Formula & Symmetry & System & Functional & Remark & Substitution energy [eV] \\
\hline
rhombohedral Sc3ZrCo8 & R3m & Sc-site Hf (Hf_Sc) (next to 12 Co, 1 Sc and 3 Zr), on 1 of 9 sublattice sites & DFT (r2SCAN) & - & -0.07 \\
hexagonal W2MoS4Se2 & P-6m2 & Mo-site vanadium, on 1 of 4 sublattice sites & r2SCAN+D3(BJ) & - & 0.15 \\
monoclinic Ge11Si & C2 & Si-site As (As_Si), on 1 of 4 sublattice sites & DFT (LDA) & doubtful: it includes the strain energy of another functional's geometry & 0.39 \\
Cd3Zn5S5Se3 & Cm & Br substituting for Se (next to 2 Cd and 2 Zn), 1 in 6 & hybrid DFT (HSE06) & - & 1.55 \\
monoclinic CdHg3ZnS5 & Cm & Hg-site Ga (Ga_Hg) (site 3 of 3), on 1 of 9 sublattice sites & hybrid DFT (HSE06) & doubtful & -0.51 \\
AuCu3-type ScGa3 & - & Ga-site Zn (Zn_Ga), on 1 of 24 sublattice sites & hybrid DFT (HSE06) & - & -0.01 \\
orthorhombic ordered NbAs0.375P0.625 & Amm2 & P-site O (O_P) (site 4 of 4), on 1 of 10 sublattice sites & DFT-PBEsol & - & -0.06 \\
cubic NbIrCu4 & F-43m & Cu-site Pd (Pd_Cu), on 1 of 16 sublattice sites & PET-OMat-S (machine-learned potential) & - & 0.25 \\
m-zirconium dioxide & - & Zr-site Ce (Ce_Zr), on 1 of 8 sublattice sites & hybrid DFT (HSE06) & - & 0.39 \\
WAl5 & P6322 & Hg substituting for Al (site 1 of 3), 1 in 30 & hybrid DFT (HSE06) & - & 1.85 \\
tetragonal LaAuIn5 & P4/mmm & In-site Cd (Cd_In) (12-fold site), on 1 of 20 sublattice sites & SevenNet-l3i5 (machine-learned potential) & - & 0.08 \\
L12 Pd3Sn & Pm-3m & Zn substituting for Sn, 1 in 8 & DFT (r2SCAN) & doubtful & 0.78 \\
cubic UV2 & Fd-3m & U-site Lu (Lu_U), on 1 of 8 sublattice sites & DFT-PBEsol & - & 0.58 \\
Ni3Sn-type Ni3In & - & In-site Si (Si_In), on 1 of 6 sublattice sites & hybrid DFT (HSE06) & doubtful: it includes the strain energy of another functional's geometry & -0.74 \\
trigonal CsRbCd2P2 & P-3m1 & P-site Sb (Sb_P), on 1 of 8 sublattice sites & DFT (r2SCAN) & - & 0.03 \\
hexagonal HfZrCS & P-6m2 & C-site N (N_C), on 1 of 8 sublattice sites & DFT (r2SCAN) & - & -0.98 \\